Computed values

amorphous InGaZnO4 of low density (5.24 g/cm³), O atom (bonded to 1 In, 1 Ga and 2 Zn; 2.58 Å from the defect) at interstitial H (charge +1; as a hydroxyl; nearest metals Ga at 2.4 Å, Zn at 2.5 Å, In at 2.9 Å, Zn at 2.9 Å and Zn at 3.0 Å)
functional: r2SCAN meta-GGA
remark: not checked against measurements; a learned potential made the glass; includes a lasting rearrangement of the glass; without the cell's charged background, about 0.2 eV higher per unit of positive charge; with the core hole its sign may differ
initial-state O 1s binding-energy shift (relative to its element's mean in the defect-free film): 0.39 eV
initial-state O 1s binding-energy shift (relative to the same atom without the defect): 0.02 eV